Simulation summary

SnSi3Ge6 (Cm), +3.38% shear strain between [010] and [100] | DFT (r2SCAN) | E(ε) − E(0): 3.528 meV per atom | τ_shear: 1.453 GPa